{"formula": "Si3Ti5", "sg": "P63/mcm, No. 193", "case": "one N atom captured by the Si monovacancy, N coordinated by 4 Ti", "xc": "r2SCAN+rVV10 on rescaled r2SCAN geometries", "remark": "not checked against measurements; a site further from the vacancy may bind it more", "interstitial N–vacancy binding energy without zero-point correction (positive = attractive) [eV]": -0.92, "zero-point-corrected vacancy binding energy E_bind of interstitial N (ZPE from r2SCAN, positive when binding is favorable) [eV]": -0.89}
{"formula": "PtAl2", "sg": "Fm-3m", "case": "N trapped at a vacancy of Al, N next to 4 Al, one Pt atom moved from its own site to a site of Al", "xc": "r2SCAN+rVV10 on rescaled r2SCAN geometries", "remark": "not checked against measurements; the lowest interstitial has a host atom off its site, which may take a high barrier to reach; in the undisturbed crystal it would dissolve less, bind to vacancies much more strongly and perhaps move faster; a site further from the vacancy may bind it more", "interstitial N–vacancy binding energy without zero-point correction (positive = attractive) [eV]": 0.09, "zero-point-corrected vacancy binding energy E_bind of interstitial N (ZPE from r2SCAN, positive when binding is favorable) [eV]": 0.09}